{"compound": "wurtzite GaN", "space_group": "P63mc", "system": "F on N's site, net spin 1 μB at charge +1 and 0 μB at charge 0", "method": "HSE06 + one-dimensional multiphonon theory", "remark": "one charge is never the lowest (negative U); such values missed their lab check badly, and real capture can be far faster", "direct NMP hole capture cross section, 300 K, charge state 0 [cm²]": 6e-20, "direct NMP hole capture cross section, 150 K, charge state 0 [cm²]": 4.9e-21, "direct NMP hole capture cross section, 450 K, charge state 0 [cm²]": 4.3e-19, "direct multiphonon hole capture coefficient at 300 K for the defect in charge state 0 [cm³/s]": 6e-13, "thermal activation energy of σp near 300 K, hole capture by the defect in charge state 0 [eV]": 0.12}
{"compound": "4H-silicon carbide", "system": "Ag interstitial defect, net spin 1 μB at charge 0 and 0 μB at charge -1, in a metastable form at charge 0", "method": "r2SCAN + one-dimensional multiphonon theory with HSE06 coupling", "remark": "one charge is never the lowest (negative U); such values missed their lab check badly, and real capture can be far faster", "direct non-radiative multiphonon capture cross-section for electrons at 300 K, defect initially in charge state 0 [cm²]": 7.4e-16}
{"compound": "IGZO", "space_group": "P2/m, no. 10", "system": "Os at the Ga position, with its cations ordered, net spin 2 μB at charge +3 and 1 μB at charge +2", "method": "r2SCAN + one-dimensional multiphonon theory with HSE06 coupling", "remark": "the carrier changes its orbital on the way; other routes probably dominate; the repulsion is overstated; such values missed their lab check badly, and real capture can be far faster", "direct NMP hole capture cross section, 300 K, charge state +2 [cm²]": 1.5e-23}
{"compound": "monoclinic hafnium oxide", "space_group": "P21/c, no. 14", "system": "S at the O position, on the O site with 3 Hf neighbours at a mean 2.08 Å, net spin 0 μB at charge +2 and 1 μB at charge +1", "method": "r2SCAN + one-dimensional multiphonon theory with HSE06 coupling", "remark": "it has rearranged away from the named sites; one charge is never the lowest (negative U); the host also self-traps holes; such values missed their lab check badly, and real capture can be far faster", "direct NMP hole capture cross section, 300 K, charge state +1 [cm²]": 3.7e-18}
{"compound": "β-silicon nitride", "system": "Pd at the Si position, net spin 2 μB at charge 0 and 3 μB at charge -1", "method": "HSE06 + one-dimensional multiphonon theory", "remark": "the spin is unsure; a lower electronic state was found; other routes probably dominate; such values missed their lab check badly, and real capture can be far faster", "direct NMP hole capture cross section, 300 K, charge state -1 [cm²]": 8.1e-17, "direct NMP hole capture cross section, 150 K, charge state -1 [cm²]": 1.1e-16, "direct NMP hole capture cross section, 450 K, charge state -1 [cm²]": 8.4e-17, "direct multiphonon hole capture coefficient at 300 K for the defect in charge state -1 [cm³/s]": 9.4e-10, "thermal activation energy of σp near 300 K, hole capture by the defect in charge state -1 [eV]": 0.00}